Computed values

With DFT-LDA, we obtain for orthorhombic barium strontium zirconium oxide (BaSrZr₂O₆) [Amm2, No. 38] (+0.5% uniaxial strain parallel to [001]) an orientationally averaged effective hole mass (harmonic average) of 1.302 m_0.

Calculations on monoclinic Ga₂AlBN₄ [Cm, No. 8] with r²SCAN+rVV10 yield an orientationally averaged effective hole mass (harmonic average) of 0.611 m_0.

With GGA-PBEsol, we obtain for a 2D slab of In₂SeS (uniaxially strained in-plane by +2%, normal to a shortest lattice vector) (remark: doubtful) an orientationally averaged effective hole mass (harmonic average) of 2.915 m_0.

With DFT-LDA, we obtain for orthorhombic cesium potassium chloride (CsKCl₂) [Cmcm, No. 63] (remark: doubtful) an orientationally averaged effective hole mass (harmonic average) of 2.553 m_0.

Calculations on tetragonal zirconium oxide sulfide [P-4m2, No. 115] with DFT-LDA (remark: doubtful) yield an orientationally averaged effective hole mass (harmonic average) of 3.433 m_0.

Calculations on ideal β-cristobalite germanium oxide with r²SCAN+D3(BJ) (remark: doubtful) yield an orientationally averaged effective hole mass (harmonic average) of 1.902 m_0.

With RPBE, we obtain for tetragonal strontium hafnium tin oxide (Sr₂HfSnO₆) [I4/m, No. 87] (remark: doubtful) an orientationally averaged effective hole mass (harmonic average) of 2.295 m_0.

Calculations on monoclinic potassium bismuth titanium oxide (KBiTi₂O₆) [C2/m, No. 12] (fixed KBiZr₂O₆ cell) with GGA-PBE yield an orientationally averaged effective hole mass (harmonic average) of 0.745 m_0.

With GGA-PBEsol, we obtain for monoclinic SnGeSi₆O₁₆ [C2, No. 5] (+2% (010) biaxial strain, out-of-plane dimension fixed) (remark: doubtful) an orientationally averaged effective hole mass (harmonic average) of 3.171 m_0.

With revTPSS, we obtain for hexagonal molybdenum tungsten telluride (MoWTe₄) [P-6m2, No. 187] (remark: doubtful) an orientationally averaged effective hole mass (harmonic average) of 0.531 m_0.

With DFT-LDA, we obtain for monoclinic Ge₄SSe₂Te [Pm, No. 6] (-2.25% uniaxial strain parallel to [010]) an orientationally averaged effective hole mass (harmonic average) of 0.319 m_0.

Calculations on monoclinic Ge₃Si₃N₈ [Pm, No. 6] (+1.5% equibiaxial strain in (001)) with GGA-PBEsol yield an orientationally averaged effective hole mass (harmonic average) of 1.181 m_0 and a mean in-plane normal stress in the tension-positive convention of 5.865 GPa.

Calculations on trigonal cadmium zinc sulfide (CdZn₄S₅) [P3m1, No. 156] (+2% equibiaxial strain in (0001)) with GGA-PBEsol yield an orientationally averaged effective hole mass (harmonic average) of 0.606 m_0, an E(ε) − E(0) of 6.076 meV/atom and a mean in-plane normal stress in the tension-positive convention of 2.546 GPa.

With GGA-PBE, we obtain for KBe2BO3Cl2 [R32] an orientationally averaged effective hole mass (harmonic average) of 2.140 m_0.

With r²SCAN, we obtain for SnSi3O8 [P2/m] an orientationally averaged effective hole mass (harmonic average) of 1.335 m_0, a Voigt–Reuss–Hill shear modulus of 174.1 GPa, an aggregate Young's modulus Y (VRH) of 433.2 GPa, a polycrystalline Poisson's ratio ν (Hill average) of 0.244 and a polycrystalline longitudinal elastic wave velocity vl of 9.936 km s⁻¹.

Calculations on trigonal Hf₃S₄Se₂ [P3m1, No. 156] with optB86b-vdW yield an orientationally averaged effective hole mass (harmonic average) of 0.307 m_0 and an energy relative to the P-3m1 ordering with 33% unlike pairs of -0.065 meV/atom.

With r²SCAN, we obtain for tetragonal Ge₅SnN₈ [I-4, No. 82] (remark: doubtful) an orientationally averaged effective hole mass (harmonic average) of 1.555 m_0.

Calculations on Na3OCl [Pm-3m] (on the lattice of Na3OBr) with GGA-PBE (remark: doubtful) yield an orientationally averaged effective hole mass (harmonic average) of 1.788 m_0.

Calculations on HfZrGe2O8 [I-4] (+1% biaxial strain in the (100) plane) with GGA-PBE (remark: doubtful) yield an orientationally averaged effective hole mass (harmonic average) of 1.419 m_0.

Calculations on trigonal copper indium aluminum sulfide (Cu₂InAlS₄) [P-3m1, No. 164] with r²SCAN+D3(BJ) yield an orientationally averaged effective hole mass (harmonic average) of 0.746 m_0.

Calculations on Sb4Se3S3 [Pmn21] (-0.8% biaxial strain in the (010) plane) with DFT-LDA yield an orientationally averaged effective hole mass (harmonic average) of 0.910 m_0, an E(ε) − E(0) of 0.869 meV/atom and a mean in-plane normal stress in the tension-positive convention of -0.710 GPa.

With PBEsol+D3(BJ), we obtain for demicheleite-(Cl) (bismuth sulfide chloride) (-1.5% uniaxial strain parallel to [010]) an orientationally averaged effective hole mass (harmonic average) of 0.676 m_0.

With GGA-PBEsol, we obtain for α-aluminium arsenate (fixed AlPO₄ cell) (remark: doubtful) an orientationally averaged effective hole mass (harmonic average) of 4.040 m_0.

Calculations on Cd2SeS [Pmn21] (+1% biaxial strain in the (001) plane) with GGA-PBE (remark: doubtful) yield an orientationally averaged effective hole mass (harmonic average) of 0.217 m_0.